DFT results

r2SCAN run on ThRu₂GeP (I4mm) finished: theoretical band gap Eg = 0.00 eV
HSE06 run on Sc₂S₃ (R3̄c) finished: theoretical band gap Eg = 2.59 eV; vs expt.: Sc2S3 (Fddd): band gap 2.8 eV
r2SCAN run on Li₂SeO₄ (I4̄2d) finished: theoretical band gap Eg = 4.75 eV
r²SCAN+rVV10 run on YNi₄In (F4̄3m) finished: theoretical band gap Eg = 0.00 eV
HSE06 run on tetragonal PbTiO₃ (P4mm) finished: theoretical band gap Eg = 3.01 eV
PBEsol run on Lu₃InSe₆ (R3̄) finished: theoretical band gap Eg = 1.33 eV
HSE06 run on Cu₃I₂Br (Imm2) finished: theoretical band gap Eg = 2.45 eV
r2SCAN run on CsCdPO₄ (P6₃) finished: theoretical band gap Eg = 3.82 eV
HSE06 run on CsSiHS (P2₁/m) finished: theoretical band gap Eg = 1.93 eV
PBE run on PdBi (P6₃/mmc) finished: theoretical band gap Eg = 0.00 eV; vs expt.: PdBi (orthorhombic, Cmc21): band gap 0 eV (a metal, no gap)
r2SCAN run on YRuSi2 (P21/m) finished: theoretical band gap Eg = 0.00 eV
HSE06 run on Ca(OH)Cl (P6₃mc) finished: theoretical band gap Eg = 6.98 eV